Simulation summary

| Compound | System | Functional | Remark | Initial-state contribution to the O 1s core-level shift relative to the substrate peak [eV] |
|---|---|---|---|---|
| α-cristobalite SiO₂(101) surface with 4.9 NH₂ groups per nm² | O atom (in O2; bonded to O; accepting an H bond from N) of reacted O3 (split into H2NO (with NH2 from the slab, with no bond to the surface) and O2 (on Si)), areal coverage of 0.61 per square nanometer | r2SCAN ΔSCF on r2SCAN+rVV10 geometries | its lab check passed, but had no case like this; one of several forms of this termination; the surface is metastable, as it has a lower form; other products may be lower | 1.72 |